Simulation summary

Nb₆MoRu intermetallic (I4/mmm), (1 0 0) surface plane, 4.5 Å thick film; PBEsol; density of states within about 0.2 eV of the Fermi level: 1.217 states/eV per atom